At the DFT (r2SCAN) level, MgInS2Br (R-3m) shows a density-of-states mass of the electrons of 1.40 mₑ, an electron mass in the lightest direction of 0.39 mₑ, an electron mass in the heaviest direction of 3.33 mₑ, an electrons' distance to the next band at their edge of 0.27 eV, a density-of-states mass of the holes in r2SCAN of 6.35 mₑ and a hole mass in the lightest direction of 2.05 mₑ. According to r2SCAN+rVV10, Cs2Hg3Se4 (C222) has a density-of-states mass of the electrons of 0.17 mₑ, an electron mass in the lightest direction of 0.14 mₑ, an electron mass in the heaviest direction of 0.20 mₑ, an electrons' distance to the next band at their edge of 1.14 eV, a density-of-states mass of the holes of 0.80 mₑ and a hole mass in the lightest direction of 0.22 mₑ. At the r2SCAN+rVV10 level, Ge4Se3S (Pm) shows a density-of-states mass of the electrons of 0.77 mₑ, an electron mass in the lightest direction of 0.13 mₑ, an electron mass in the heaviest direction of 1.01 mₑ, an electrons' distance to the next band at their edge of 1.30 eV, a density-of-states mass of the holes of 1.39 mₑ and a hole mass in the lightest direction of 0.69 mₑ. According to r2SCAN+D4, LiGe2BrCl2 (P-3m1) has a density-of-states mass of the electrons of 0.29 mₑ, an electrons' least distance to the next band, among the states near their edge of 0.00 eV, an electron mass in the lightest direction of 0.05 mₑ, an electrons' distance to the next band at their edge of 0.00 eV, a density-of-states mass of the holes of 1.59 mₑ and a holes' least distance to the next band, among the states near their edge of 0.00 eV. According to r2SCAN+rVV10, CaInCl4 (C2/m) has a density-of-states mass of the electrons of 0.69 mₑ, an electron mass in the lightest direction of 0.50 mₑ, an electron mass in the heaviest direction of 0.86 mₑ, an electrons' distance to the next band at their edge of 2.22 eV, a density-of-states mass of the holes of 4.65 mₑ and a hole mass in the lightest direction of 1.34 mₑ. According to r2SCAN+rVV10, Tl3In5Se8 (P422) has a density-of-states mass of the electrons of 0.42 mₑ, an electron mass in the lightest direction of 0.41 mₑ, an electron mass in the heaviest direction of 0.45 mₑ, an electrons' distance to the next band at their edge of 1.23 eV, a density-of-states mass of the holes of 0.59 mₑ and a hole mass in the lightest direction of 0.34 mₑ. At the r2SCAN+rVV10 level, BaPb3S4 (Pm-3m) shows a density-of-states mass of the electrons of 0.19 mₑ, an electron mass in the lightest direction of 0.20 mₑ, an electron mass in the heaviest direction of 0.20 mₑ, an electrons' distance to the next band at their edge of 0.35 eV, a density-of-states mass of the holes of 0.40 mₑ and a hole mass in the lightest direction of 0.21 mₑ. At the r2SCAN+rVV10 level, Sr2GaHf2N5 (P3m1) shows a density-of-states mass of the electrons of 1.30 mₑ, an electron mass in the lightest direction of 0.39 mₑ, an electron mass in the heaviest direction of 1.11 mₑ, an electrons' distance to the next band at their edge of 0.91 eV, a density-of-states mass of the holes of 1.50 mₑ and a hole mass in the lightest direction of 0.56 mₑ. According to DFT (r2SCAN), AgAuCl4 (silver tetrachloroaurate) (C2/c) has a density-of-states mass of the electrons of 1.54 mₑ, an electron mass in the lightest direction of 0.69 mₑ, an electron mass in the heaviest direction of 4.25 mₑ, an electrons' distance to the next band at their edge of 0.47 eV, a density-of-states mass of the holes of 1.82 mₑ and a hole mass in the lightest direction of 1.20 mₑ. At the DFT (r2SCAN) level, Föppl-structure lithium peroxide shows a density-of-states mass of the electrons of 1.37 mₑ, an electron mass in the lightest direction of 0.41 mₑ, an electron mass in the heaviest direction of 2.62 mₑ, an electrons' distance to the next band at their edge of 2.43 eV, a density-of-states mass of the holes of 10.20 mₑ and a hole mass in the lightest direction of 3.00 mₑ. At the r2SCAN+rVV10 level, Tl2SrHfS4 (C2/c) shows a density-of-states mass of the electrons of 2.00 mₑ, an electron mass in the lightest direction of 0.79 mₑ, an electron mass in the heaviest direction of 3.40 mₑ, an electrons' distance to the next band at their edge of 0.09 eV, a density-of-states mass of the holes of 0.38 mₑ and a hole mass in the lightest direction of 0.20 mₑ. At the r2SCAN+rVV10 level, NaSrSb (Pnma) shows a density-of-states mass of the electrons of 1.35 mₑ, an electron mass in the lightest direction of 0.41 mₑ, an electron mass in the heaviest direction of 1.42 mₑ, an electrons' distance to the next band at their edge of 0.00 eV, a density-of-states mass of the holes of 1.13 mₑ and a hole mass in the lightest direction of 0.46 mₑ. At the DFT (r2SCAN) level, α-LiFeO2-type lithium indium oxide shows a density-of-states mass of the electrons of 0.303 mₑ, an electron mass in the lightest direction of 0.298 mₑ, an electron mass in the heaviest direction of 0.312 mₑ, an electrons' distance to the next band at their edge of 3.59 eV, a density-of-states mass of the holes of 5.306 mₑ and a hole mass in the lightest direction of 0.889 mₑ. According to DFT (r2SCAN), Cd2ZnTeO6 (R3) has a density-of-states mass of the electrons of 0.23 mₑ, an electron mass in the lightest direction of 0.23 mₑ, an electron mass in the heaviest direction of 0.24 mₑ, an electrons' distance to the next band at their edge of 4.24 eV, a density-of-states mass of the holes of 7.54 mₑ and a hole mass in the lightest direction of 3.97 mₑ. At the r2SCAN+D4 level, CuHgSeCl (Pbam) shows a density-of-states mass of the electrons of 0.34 mₑ, an electrons' least distance to the next band, among the states near their edge of 0.22 eV, an electron mass in the lightest direction of 0.32 mₑ, an electron mass in the heaviest direction of 0.44 mₑ, an electrons' distance to the next band at their edge of 0.30 eV and a density-of-states mass of the holes of 1.69 mₑ. According to r2SCAN+rVV10, BaCS3 (R3m) has a density-of-states mass of the electrons of 0.75 mₑ, an electron mass in the lightest direction of 0.61 mₑ, an electron mass in the heaviest direction of 1.54 mₑ, an electrons' distance to the next band at their edge of 1.93 eV, a density-of-states mass of the holes of 0.81 mₑ and a hole mass in the lightest direction of 0.54 mₑ.